Simulation summary

Compound & Space group & Case & Method & Remark & Result & experiment \\
\hline
IrICl2 & C2/m & - & r²SCAN+rVV10 & without LO-TO splitting & maximum zone-center phonon frequency (no LO-TO splitting) 317 cm-1 & - \\
NiAsP & Cc & - & r²SCAN & - & total magnetic moment per atom 0.00 μB per atom & - \\
rhombohedral Th$_{3}$Pd$_{2}$ & #148 & - & r²SCAN & - & formation enthalpy -0.57 eV atom⁻¹ & - \\
BaPt2B & P4/mbm & - & GGA-PBEsol & - & total magnetic moment per atom 0.00 μB per atom & - \\
beta-gallium(II) selenide & #194 & - & r²SCAN & - & electron DOS mass 0.18 mₑ; smallest principal value of the conduction-band effective mass tensor 0.18 mₑ; maximum directional electron effective mass 0.18 mₑ; energy separation to the next conduction band at the CBM 0.93 eV; density of states effective mass of holes m$_{dh}$ 0.65 mₑ; smallest principal effective mass of holes 0.14 mₑ & electron mass 0.5 m_e (hexagonal, in the basal plane), hole mass 0.2 m_e (hexagonal, along c) \\
K2BrClF2 & Cm & - & r²SCAN+rVV10 & - & cell volume per atom 28.1 Å³/atom & - \\
tetragonal RhIrAl$_{2}$ & #123 & - & r²SCAN, from the Fermi surface & - & mean plasma energy ħω_p 4.54 eV & - \\
ThRe2B2C & Immm & no spin & r²SCAN & - & cell volume per atom 13.2 Å³/atom & - \\
B1 lead(II) telluride & - & temperature: 300 & Boltzmann equation in PET-OMAD, on a structure that the potential relaxed and DFT didn't & - & relative coherence contribution to the lattice thermal conductivity at 300 K (BTE, machine-learned potential) 5 %; MLIP-BTE ratio of four-phonon to total scattering for heat-conducting modes at T = 300 K 28 %; phonon mean free path at which the normalized cumulative κ$_{L}$ reaches 0.5 (BTE with an MLFF, T = 300 K) 8.1 nm; lattice contribution to the a-axis thermal conductivity at 300 K (MLFF + BTE) 2.57 W/m·K; κ$_{L}$ along b at 300 K (BTE, MLIP) 2.57 W/m·K; lattice thermal conductivity along the c axis at 300 K (BTE, MLIP) 2.57 W/m·K & thermal conductivity 2.3 W/(m K) (300 K, lattice part), thermal conductivity 2.3 W/(m K) (altaite, 298 K) \\
hexagonal KGeSb & #186 & - & r²SCAN+rVV10 & - & electron DOS mass 0.49 mₑ; smallest principal value of the conduction-band effective mass tensor 0.19 mₑ; maximum directional electron effective mass 0.46 mₑ; energy separation to the next conduction band at the CBM 0.57 eV; density of states effective mass of holes m$_{dh}$ 1.01 mₑ; smallest principal effective mass of holes 0.14 mₑ & - \\
hexagonal Zr$_{2}$GaN & #194 & - & r²SCAN & - & total magnetic moment per atom 0.00 μB per atom & - \\
Hg3BO3 & R-3c & - & r²SCAN with independent particles and HSE06's gap, at 589 nm & - & birefringence Δn at 589 nm for a photon energy below the direct gap 0.444; refractive index n at 589 nm (below the direct band gap) 2.27 & - \\
triclinic Na$_{2}$Dy$_{3}$O(BO$_{3}$)$_{3}$ & #1 & - & GGA-PBEsol & - & cell volume per atom 12.1 Å³/atom & - \\
cubic LiCu$_{2}$P & #225 & - & r²SCAN & - & total magnetic moment per atom 0.00 μB per atom & - \\
orthorhombic HgCrF$_{8}$ & #65 & - & r²SCAN+rVV10 & the magnetic order is undecided & total magnetic moment per atom 0.00 μB per atom & - \\
orthorhombic SrNiSi & #62 & - & r²SCAN+rVV10, from the optical spectrum & - & intraband plasma energy ħω_p 2.39 eV & - \\